DFT results

An O atom (neighbours Ga at 1.88 Å (which has 4 O), Ga at 1.88 Å (4 O), Ga at 1.97 Å (4 O); 2.52 Å from the defect) at an O vacancy holding one H (charge +1; as H on metal; the missing O was bonded to 3 Ga; nearest metals Ga at 1.7 Å, Ga at 1.9 Å, Ga at 2.5 Å, Ga at 3.1 Å and Ga at 3.5 Å) in amorphous Ga2O3 was studied in LAK on r2SCAN geometries (remark: such values missed their lab check; a learned potential made the glass), where its quadrupole coupling C_Q of ¹⁷O equals 6.57 MHz and its field-gradient asymmetry η equals 0.25.

Within RPBE, the Σ3 (55-1)/(117)[1-10] asymmetric tilt grain boundary in fluorite CoSi2 (remark: not checked against measurements; may include another fault beside the boundary; a lower structure may exist; may depend on the cell's size) is found to have a grain boundary energy of 0.999 J/m².

SiHMe3 adsorbed on Ir(111), with a quarter layer of O in fcc hollows (2×2) (molecular adsorbate, areal density 0.98 nm⁻²) was studied in rev-vdW-DF2 (remark: at best metastable, as a reacted form is lower in r2SCAN+rVV10), where its shortest bond from adsorbate H to surface Ir equals 1.71 Å.

Within r2SCAN ΔSCF on r2SCAN+rVV10 geometries, a surface Ga atom (bonded to H and 3 N; level with the surface's top heavy atom; one of 9 alike) of GaN(0001), with H on three in four of the top Ga atoms (remark: its lab check passed, but had no case like this; the slab has an unscreened polarization field) is found to have a final-state (screening) part of the Ga 2p3/2 shift (relative to the substrate's own line) of 0.12 eV.